First-principles data

Calculations on MoO2Cl2 adsorbed on a full inhibitor layer of isopropanol (bound by iPrOH → C3H7O* + ½ H2; 5.0 per nm²), less one molecule per cell, on TiN (100), bare (1.78 nm² cell, gas at 10 Pa) with transition-state theory on optB88-vdW//r²SCAN+rVV10 (remark: not checked against measurements; it binds more strongly between the inhibitors; with estimated vibrations) yield a lg θ_eq for molecular adsorption at 400 °C, with no reactions considered of -3.6.
Calculations on the reaction Hf(MeCp)2Me(OMe) → Hf(MeCp)2(OMe)* + Me* (Hf(MeCp)2Me(OMe) = methoxo(methyl)bis(methylcyclopentadienyl)hafnium) on amorphous Al2O3 with 7.2 F per nm² (2.22 nm² cell) with rev-vdW-DF2//r²SCAN+rVV10 (remark: r2SCAN+rVV10 missed its lab check on barriers; a lower path may exist; a structure isn't fully relaxed; one patch of a glass that a learned potential made; the slab has a lower form) yield an activation barrier from the adsorbed state of 1.64 eV and a ΔE_TS (vs. separated reactants) of -0.36 eV.
Calculations on the reaction Hf(OtBu)4 → C16H35HfO4* + H* (by C-H scission; Hf(OtBu)4 = tetrakis(tert-butoxo)hafnium) at a full inhibitor layer of butanethiol (bound by BuSH → C4H9S* + ½ H2; 6.1 per nm²), less one molecule per cell, on bare W(110) (1.48 nm² cell) with r²SCAN+rVV10 (remark: not checked against measurements; the reference layer relaxed to a lower form) yield a ΔE_TS (vs. separated reactants) of 1.91 eV, an activation barrier from the adsorbed state of 2.85 eV, a ΔE_TS = E_TS(with inhibitor) − E_TS(without inhibitor), best site on each surface of 4.82 eV and a reaction energy to the adsorbed products, relative to the separated reactants of 1.18 eV.
Calculations on the reaction Ru(dmpd)2 → C14H21Ru* + H* (by C-H scission; Ru(dmpd)2 = bis(2,4-dimethylpentadienyl)ruthenium) at a full inhibitor layer of aniline (bound by aniline → C6H6N* + ½ H2; 5.4 per nm²), less one molecule per cell, on Cu (111), bare (1.48 nm² cell) with r²SCAN+rVV10 (remark: not checked against measurements; a product has no bond to the surface, and might desorb) yield a reaction energy to the adsorbed products, relative to the separated reactants of 0.85 eV.
Calculations on the reaction C6H6O3P* + H* → PhPO3H2 at a full inhibitor layer of phenylphosphonic acid (bound by PhPO3H2 + OH* → PC6H5O3* + H* + H2O; 3.3 per nm²) on a-HfO2 (6.7 OH/nm²) (1.19 nm² cell) with ωB97M-V//r²SCAN+rVV10 (remark: r2SCAN+rVV10 missed its lab check on layers' densities and losses; one patch of a glass that a learned potential made) yield a reaction energy to the separated products of 4.58 eV.
Calculations on the reaction Ru(EtCp)2 → C14H17Ru* + H* (by C-H scission; Ru(EtCp)2 = bis(ethylcyclopentadienyl)ruthenium) at a full inhibitor layer of butyl(dimethylamino)dimethylsilane (bound by SiMe2(nBu)(NMe2) → SiC8H20N* + ½ H2; 1.9 per nm²), less one molecule per cell, on bare Ru(0001) (1.57 nm² cell, gas at 10 Pa) with transition-state theory on rev-vdW-DF2//r²SCAN+rVV10 (remark: not checked against measurements; an unconfirmed saddle; the inhibitors move aside, over an unknown barrier; with estimated vibrations) yield a log10 of the site-normalized net reaction rate in s⁻¹ at 150 °C, with competing channels neglected of 0.5, a log10 of the site-normalized net reaction rate in s⁻¹ at 250 °C, with competing channels neglected of 0.1 and a log10 of the site-normalized net reaction rate in s⁻¹ at 350 °C, with competing channels neglected of -0.2.
Calculations on the reaction [C4H12NSi]* + Mo(MeCp)(CO)2(NO) → [C4H12NSi]Mo(MeCp)(CO)(NO)* + CO (Mo(MeCp)(CO)2(NO) = dicarbonyl(methylcyclopentadienyl)(nitrosyl)molybdenum) at a full inhibitor layer of bis(dimethylamino)dimethylsilane (bound by SiMe2(NMe2)2 + H* → SiC4H12N* + C2H7N; 2.1 per nm²) on a-SiO2 (4.1 OH/nm²) (1.45 nm² cell, gas at 10 Pa) with transition-state theory on r²SCAN+rVV10 (remark: not checked against measurements; an unconfirmed saddle; one patch of a glass that a learned potential made; the slab has a lower form; with estimated vibrations) yield a log10 of the site-normalized net reaction rate in s⁻¹ at 150 °C, with competing channels neglected of -15.1, a log10 of the site-normalized net reaction rate in s⁻¹ at 250 °C, with competing channels neglected of -12.4 and a log10 of the site-normalized net reaction rate in s⁻¹ at 350 °C, with competing channels neglected of -10.6.
Calculations on the reaction [C8H17O3P]H* + MoCl5 → [C8H17O3P]MoCl4* + HCl at a full inhibitor layer of octylphosphonic acid (bound by OctPO3H2 → PC8H18O3* + ½ H2; 5.9 per nm²) on Mo (110), bare (1.54 nm² cell, gas at 10 Pa) with transition-state theory on optB88-vdW//r²SCAN+rVV10 (remark: not checked against measurements; from a constrained structure, not a true saddle; with estimated vibrations) yield a log10 of the fraction of impinging molecules that react at 400 °C of -58.5.